| Compound | System | Method | Remark | Result |
|---|---|---|---|---|
| ligand-exchange pathway from TiI4 + SiH2Cl2 to TiClI3 + SiH2ClI in the gas phase | - | ωB97M-V//ωB97X-D3(BJ) | not checked against measurements | ΔH_rxn at 298 K 4.8 kJ/mol; Gibbs free energy of reaction at 100 °C and 1 bar -4.5 kJ/mol; Gibbs free energy of reaction at 200 °C and 1 bar -7.3 kJ/mol; Gibbs free energy of reaction at 300 °C and 1 bar -10.2 kJ/mol; Gibbs free energy of reaction at 400 °C and 1 bar -13.2 kJ/mol |
| the gas-phase reaction Fe(iPr-amd)2 + H2O → Fe(OH)(iPr-amd) + HiPr-amd | iPr-amd: N,N'-diisopropylacetamidinato | PBE0-D3(BJ) | not checked against measurements | enthalpy of reaction at 298 K 46.2 kJ/mol; entropy of reaction at 298 K and 1 bar 67 J/(mol K) |
| gas-phase reaction CH3C(CH2)NH2 → CH2CCH2 + NH3 | - | PBE0-D3(BJ) | not checked against measurements | enthalpy of reaction at 298 K 143.9 kJ/mol; entropy of reaction at 298 K and 1 bar 138 J/(mol K) |
| gas-phase reaction Sr(OEt)2 → SrH(OEt) + MeCHO | - | ωB97M-V//PBE0-D3(BJ) | not checked against measurements | enthalpy of reaction at 298 K 216.3 kJ/mol; G(products) − G(reactants) at 298 K and 1 bar 167 kJ/mol; G(products) − G(reactants) at 500 K and 1 bar 131 kJ/mol; G(products) − G(reactants) at 700 K and 1 bar 95 kJ/mol |
| the gas-phase protolysis Cu(acac)2 + HI → Cu(acac)I + Hacac | Hacac: acetylacetone (enol), acac: acetylacetonate | ωB97M-V//ωB97X-D3(BJ) | this method missed its lab check on transition metals' reaction enthalpies | ΔH_rxn at 298 K -4.6 kJ/mol; Gibbs free energy of reaction at 100 °C and 1 bar -22.4 kJ/mol; Gibbs free energy of reaction at 200 °C and 1 bar -27.2 kJ/mol; Gibbs free energy of reaction at 300 °C and 1 bar -31.9 kJ/mol; Gibbs free energy of reaction at 400 °C and 1 bar -36.4 kJ/mol |
| gas-phase abstraction pathway from MoOF4 + H to MoOF3 + HF | - | ωB97M-V//ωB97X-D3(BJ) | this method missed its lab check on transition metals' reaction enthalpies | ΔH_rxn at 298 K -146.3 kJ/mol; Gibbs free energy of reaction at 100 °C and 1 bar -173.1 kJ/mol; Gibbs free energy of reaction at 200 °C and 1 bar -179.6 kJ/mol; Gibbs free energy of reaction at 300 °C and 1 bar -185.8 kJ/mol; Gibbs free energy of reaction at 400 °C and 1 bar -191.8 kJ/mol |
| gas-phase oxidative addition Ru(cymene) + NH3 → RuH(cymene)(NH2) | cymene: p-cymene | r2SCAN-D4//ωB97X-D3(BJ) (ωB97X-V for some structures) | the same calculation in ωB97M-V missed its lab check on transition metals' reaction enthalpies | ΔH_rxn at 298 K -205.0 kJ/mol |
| gas-phase reaction Si(CH3)2(N(CH3)2)2 + C6H5OH → Si(CH3)2(OC6H5)(N(CH3)2) + HN(CH3)2 | second reactant: a molecular model of a phenolic hydroxyl; surface modeled: an oxidised carbon mask, or a resist | PW6B95-D3(BJ)//ωB97X-D3(BJ) | not checked against measurements | ΔH_rxn at 298 K -51.2 kJ/mol |
| gas-phase reaction HfI4 + H2O → HfI3(OH) + HI | - | ωB97M(2)//PBE0-D3(BJ) | not checked against measurements | enthalpy of reaction at 298 K 2.7 kJ/mol |
| ligand-exchange pathway from Ga(CH3)3 + Zn(C2H5)2 to Ga(C2H5)(CH3)2 + Zn(C2H5)(CH3) in the gas phase | - | ωB97M-V//ωB97X-D3(BJ) | not checked against measurements | ΔH_rxn at 298 K -6.8 kJ/mol; Gibbs free energy of reaction at 100 °C and 1 bar -11.9 kJ/mol; Gibbs free energy of reaction at 200 °C and 1 bar -13.4 kJ/mol; Gibbs free energy of reaction at 300 °C and 1 bar -14.8 kJ/mol; Gibbs free energy of reaction at 400 °C and 1 bar -16.3 kJ/mol |
| protonolysis reaction IrH(CO)4(g) + CH3OH(g) → Ir(CH3O)(CO)4(g) + H2(g) | - | PBE0-D3(BJ)//ωB97X-D3(BJ) | the same calculation in ωB97M-V missed its lab check on transition metals' reaction enthalpies | ΔH_rxn at 298 K 111.7 kJ/mol |
| gas-phase reaction CH3CH(CH3)CH3 → CH3C(CH2)CH3 + H2 | - | ωB97M(2)//PBE0-D3(BJ) | not checked against measurements | enthalpy of reaction at 298 K 123.6 kJ/mol |
| Al(CH3)2Cl + HN(CH3)2 → Al(N(CH3)2)(CH3)2 + HCl (protonolysis, gas phase) | - | CCSD(T)//ωB97X-D3(BJ) | - | ΔH_rxn at 298 K 70.5 kJ/mol |
| gas-phase reaction Hf(CH3)2Cp2 + cyclo[NHSiH2NHSiH2] → Hf(NHSiH2NHSiH2(cyclo[CHCHCHCHCH]))(CH3)2Cp | second reactant: a molecular model of a silazane ring of two Si; surface modeled: silicon nitride | r2SCAN-D4//ωB97X-D3(BJ) | not checked against measurements; the new group bends back onto the metal, which a surface may not allow; a structure keeps a stray imaginary mode | ΔH_rxn at 298 K 3.7 kJ/mol |
| the gas-phase reaction SiI4 + NH3 → SiI3(NH2) + HI | - | CCSD(T)//PBE0-D3(BJ) | - | enthalpy of reaction at 298 K 8.9 kJ/mol |
| gas-phase reaction Al(N(CH3)2)2Br → Al(N(CH3)2)Br + N(CH3)2 | - | optB88-vdW//PBE0-D3(BJ) | not checked against measurements | enthalpy of reaction at 298 K 349.9 kJ/mol |
| ligand-exchange pathway from RuCl4 + BH3 to RuHCl3 + BH2Cl in the gas phase | - | CCSD(T)//ωB97X-D3(BJ) | not checked against measurements; a ground state's spin is unsure | ΔH_rxn at 298 K -89.6 kJ/mol |
| ligand-exchange pathway from WOF4 + Al(CH3)3 to WO(CH3)F3 + Al(CH3)2F in the gas phase | - | ωB97M-V//ωB97X-D3(BJ) | not checked against measurements | ΔH_rxn at 298 K -66.0 kJ/mol; Gibbs free energy of reaction at 100 °C and 1 bar -72.8 kJ/mol; Gibbs free energy of reaction at 200 °C and 1 bar -75.0 kJ/mol; Gibbs free energy of reaction at 300 °C and 1 bar -77.3 kJ/mol; Gibbs free energy of reaction at 400 °C and 1 bar -79.6 kJ/mol |
| gas-phase reaction OCHNCO → NCHO + CO | - | rev-vdW-DF2//PBE0-D3(BJ) | not checked against measurements | enthalpy of reaction at 298 K 394.8 kJ/mol |
| gas-phase reaction FeCp2 + HF → FeCpF + CpH | - | CCSD(T)//PBE0-D3(BJ) | not checked against measurements; a large T1 diagnostic | enthalpy of reaction at 298 K 143.6 kJ/mol |
| gas-phase reaction AlH2(NEt2) → AlH2(NHEt) + C2H4 | - | ωB97M(2)//PBE0-D3(BJ) | not checked against measurements | enthalpy of reaction at 298 K 73.1 kJ/mol |
| gas-phase reaction La(OEt)3 + NH3 → La(NH2)(OEt)2 + EtOH | - | r2SCAN-D4//PBE0-D3(BJ) | not checked against measurements | enthalpy of reaction at 298 K 90.2 kJ/mol |
| gas-phase reaction Ti(NMe2)3(StBu) → Ti(NMe2)3(SH) + Me2C=CH2 | - | ωB97M-V//PBE0-D3(BJ) | not checked against measurements | enthalpy of reaction at 298 K 62.8 kJ/mol; G(products) − G(reactants) at 298 K and 1 bar 3 kJ/mol; G(products) − G(reactants) at 500 K and 1 bar -39 kJ/mol; G(products) − G(reactants) at 700 K and 1 bar -81 kJ/mol |
| the gas-phase reaction Si(OCH3)3(CH2CH2CH3) + cyclo[OSiH2OSiH2OSiH2] → Si(OCH3)2(CH2CH2CH3)(OSiH2OSiH2OSiH2OCH3) | second reactant: a molecular model of a siloxane ring of three Si; surface modeled: silica | PBE0-D3(BJ)//ωB97X-D3(BJ) | not checked against measurements | ΔH_rxn at 298 K -55.4 kJ/mol |
| gas-phase reaction In(OiPr)3 + H2S → In(OiPr)2(SH) + iPrOH | - | ωB97M(2)//PBE0-D3(BJ) | not checked against measurements | enthalpy of reaction at 298 K -50.9 kJ/mol |
| gas-phase reaction MoCp(CO)2(NO) → Mo(CO)2(NO) + Cp | - | optB88-vdW//PBE0-D3(BJ) | not checked against measurements | enthalpy of reaction at 298 K 464.5 kJ/mol |
| oxidative insertion of Ru(dmbd)(CO)2 into HI affording RuH(dmbd)I(CO)2 in the gas phase | dmbd: 2,3-dimethylbutadiene | ωB97M-V//ωB97X-D3(BJ) | this method missed its lab check on transition metals' reaction enthalpies; a species has a lower, rearranged form; the path may end in a higher isomer of the product | ΔH_rxn at 298 K -154.8 kJ/mol; Gibbs free energy of reaction at 100 °C and 1 bar -93.4 kJ/mol; Gibbs free energy of reaction at 200 °C and 1 bar -76.7 kJ/mol; Gibbs free energy of reaction at 300 °C and 1 bar -60.1 kJ/mol; Gibbs free energy of reaction at 400 °C and 1 bar -43.6 kJ/mol |
| gas-phase reaction Hacac → CH3C(OH)CHCO + CH3 | Hacac: acetylacetone (enol) | r2SCAN+rVV10//PBE0-D3(BJ) | - | enthalpy of reaction at 298 K 350.2 kJ/mol |
| gas-phase reaction Ru(dmpd)2 → Ru(dmpd) + dmpd | dmpd: 2,4-dimethylpentadienyl | CCSD(T)//PBE0-D3(BJ) | not checked against measurements | enthalpy of reaction at 298 K 481.6 kJ/mol |
| gas-phase reaction AlH(CH3)2 → Al(CH3) + CH4 | - | r2SCAN-D4//PBE0-D3(BJ) | not checked against measurements | enthalpy of reaction at 298 K 119.4 kJ/mol |
| gas-phase reaction BiH2Et → BiH3 + C2H4 | - | ωB97M(2)//PBE0-D3(BJ) | not checked against measurements | enthalpy of reaction at 298 K 102.6 kJ/mol |
| the gas-phase oxidative addition Ir(MeCp) + SiH2Cl2 → IrH(SiHCl2)(MeCp) | - | PW6B95-D3(BJ)//ωB97X-D3(BJ) | the same calculation in ωB97M-V missed its lab check on transition metals' reaction enthalpies; strong spin-orbit coupling is left out | ΔH_rxn at 298 K -357.6 kJ/mol |